Zr adatom on ZrAl(001) (CrB-type, Al/Zr-terminated), ideal cut by r2SCAN (remark: not checked against measurements; its lowest form is Zr on Al's site plus Al adatom; may include the magnetism of the slab's underside; uses lower magnetic states in which it wasn't relaxed; this ideal face wouldn't be stable in equilibrium) → effective formation energy (against the bulk, stoichiometric crystal at 300 °C) -0.08 eV